First-principles data

Formula  Space group  Case  Functional  Result
tetragonal K4SrSe2I2  P4/mmm, No. 123  -  HSE06@PBE  calculated band gap 2.71 eV
InScO3  R3c  -  PBE  elastic constant C13 106.1 GPa; elastic constant C33 221.2 GPa; elastic constant C44 67.48 GPa
orthorhombic LiC  Immm, No. 71  (001)-plane biaxial strain: -2%  GLLB-SC  calculated band gap 5.62 eV
β-trilithium nitride  P63/mmc, No. 194  (10-10)-plane biaxial strain: +1.5%  LDA  energy relative to the unstrained cell 1.538 meV/atom; mean in-plane stress, positive in tension 2.512 GPa